Calculated properties

MgTlO₆I (P312) / r²SCAN (remark: doubtful) / ΔHf -1.17 eV atom⁻¹
orthorhombic copper germanium selenide, tin atom occupying a germanium lattice site (SnGe), 1 of 5 replaced / GGA-PBEsol (remark: doubtful: it relaxed to a cell whose proportions differ from the given one's by over 8%) / density of states within about 0.4 eV of the Fermi energy 0.192 states/eV per atom
ScGeTe, (100) slab, with a thickness of about 10 Å, orientation given in the ordered crystal's own axes / HSE (remark: doubtful) / density of states within about 0.2 eV of the Fermi energy 0.400 states/eV per atom
Sn₃Ge₃Si₂C₄ (P1) / GGA-PBEsol / average volume per atom 16.8 Å³ per atom
CaFeGe₂O₆ (C2/c), (001)-oriented surface, 10.4 Å thin film / HSE (remark: doubtful: this k-mesh is coarse for a metal) / electron affinity 2.63 eV
MoCuRu3Ni3 (Pmm2) / GGA-PBEsol / density of states within about 0.4 eV of the Fermi energy 1.018 states/eV per atom / modulus of rigidity (Hill average) 96.66 GPa / Young's modulus E in the Hill approximation 257.4 GPa / highest Γ-point phonon frequency of the simulation cell 280.1 1/cm / energy relative to the composition-weighted average of MoRu₄Ni₃ and MoCu₄Ni₃ in their Pmm2 forms -19.31 meV atom⁻¹ / isotropic Poisson ratio (VRH) 0.332
BaCuSi (P4/nmm), (100)-oriented surface, 6.2 Å thin film / GGA-PBEsol / work function Φ 2.14 eV
W₃MoSeTe₇ (P3m1), neutral selenium-on-tungsten antisite defect (SeW) (site 1 of 3), supercell size: 36 atoms / OFR2 / calculated electronic gap between occupied and empty levels 0.000 eV
Hf₃V₂Se₉Te (P3m1), neutral tellurium-on-vanadium antisite defect (Te(V)) (next to 3 Se and 3 Te), supercell size: 45 atoms / rVV10 / highest spin magnetic moment among all atomic sites 1.339 μB
Hf5Ti2C7 (P-1), neutral C interstitial, 42-atom cell, from the pure elements / HSE (remark: doubtful: it includes the strain energy of another functional's geometry) / E_form 2.43 eV
Mg₂ScBiO₆ (R3), tin atom occupying a scandium lattice site (SnSc), 1 of 7 replaced / SevenNet-l3i5 (machine-learned potential) / ΔE_sub 4.07 eV
Hf₃Zr₃CoIn₂ (P6̄2m) / PET-OMat-S (machine-learned potential) / Debye temperature from elastic constants 270.7 K
ordered Si₀.₅Ge₀.₃₇₅Sn₀.₁₂₅ (Pmm2), phosphorus atom occupying a silicon lattice site (PSi) (next to 4 Ge), 6.25% P doping, in-plane biaxial strain of +4.5%, (010) orientation (pseudocubic {110}) / GGA-PBEsol / lattice constant a 4.187 Å / unit-cell edge length b 7.845 Å / lattice parameter c 5.907 Å / average bond length at the dopant site (4 nearest neighbors) 2.507 Å / ΔV_atom/V_atom -0.313 %
Rh₂CoAl (Fm3̄m), (110)-oriented surface, 8.3 Å thin film / PBEsol+DMFT / maximum long-time d-shell magnetic moment in the paramagnetic phase 1.896 μB / maximum short-time (τ = 0) d-shell moment 2.047 μB
RbMn₅S₈ (C2/m) / r²SCAN / net magnetic moment μ 1.15 Bohr magnetons per atom
Pd₇Te (Fm3̄m) / r²SCAN / lattice constant a 7.947 Å
VCo7 (Fm-3m) / GGA-PBEsol (remark: doubtful) / density of states within about 0.4 eV of the Fermi energy 1.244 states/eV per atom / spin polarisation of the electronic states near the Fermi level -33.40 % / highest spin magnetic moment among all atomic sites 1.597 μB
Mn₂Fe₄CoNi₂Pd₃ (Pmm2) / HSE03 / density of states within about 0.4 eV of the Fermi energy 0.341 states/eV per atom / spin polarisation of the electronic states near the Fermi level -41.15 % / highest spin magnetic moment among all atomic sites 4.072 μB
Zr3AgZn2 (P4/mmm) / r²SCAN / density of states within about 0.4 eV of the Fermi energy 0.694 states/eV per atom
CaSn₂Se₃ (C2/m), (010)-oriented surface, 19.0 Å thin film / LDA / electron affinity 4.78 eV
AgCNS (Pnnm), copper atom occupying a silver lattice site (CuAg), 1 of 8 replaced / HSE / lattice constant a 7.170 Å / unit-cell edge length b 11.45 Å / lattice parameter c 4.212 Å / mean separation between the doped site and its nearest neighbour (NN) 1.935 Å / ΔV_atom/V_atom -1.938 %
Ti₄Mo₃ (C2/m), (100)-oriented surface, 9.5 Å thin film / r2SCAN+SOC / work function Φ 3.64 eV
RuIr₃ (I4/mmm), cobalt atom occupying a ruthenium lattice site (CoRu), 1 of 8 replaced / HISS (remark: doubtful) / cell spin magnetic moment 2.986 μB
NiSiSe (Pca2₁), (100)-oriented surface, 8.5 Å thin film / BEEF-vdW (remark: doubtful: it includes the strain energy of another functional's geometry) / surface energy per unit area 0.78 J m-2
Mg₂Al₃B₁₀ (P6/mmm), silver atom occupying a magnesium lattice site (AgMg), dopant: Ag, 25% / GGA-PBEsol / density of states within about 0.4 eV of the Fermi energy 0.119 states/eV per atom
CdPtRh₂O₆ (Cmmm), neutral platinum-on-rhodium antisite defect (PtRh), vs. pure elements, 30 atoms/cell / HSE (remark: doubtful: it includes the strain energy of another functional's geometry) / E_form 0.21 eV
NbFeIrAl (F4̄3m), (110)-oriented surface, 4.3 Å thin film / r²SCAN / calculated energy gap 0.00 eV
EuRh2Ge2 (I4/mmm), (100) surface, 8.2 Å film / HSE (remark: doubtful: it includes the strain energy of another functional's geometry) / surface energy per unit area 1.44 J m-2
Sb₂AsTeS (C2/m) / r2SCAN+rVV10 (remark: doubtful: it includes the strain energy of another functional's geometry) / energy relative to the composition-weighted average of Sb₂AsS₂ and Sb₂AsTe₂ in their C2/m forms 1.444 meV atom⁻¹
CaAg₃In (I4mm) / r²SCAN / average volume per atom 22.6 Å³ per atom
CaZnGa₃ (I4̄m2), (100)-oriented surface, 4.2 Å thin film / HSE12 (remark: doubtful) / density of states within about 0.2 eV of the Fermi energy 0.254 states/eV per atom
HfSn₂S₄Se₂ (C2/m), free-standing 2D crystal, 3 layers thick / r2SCAN+D3(BJ) / energy of cleavage 0.32 J m-2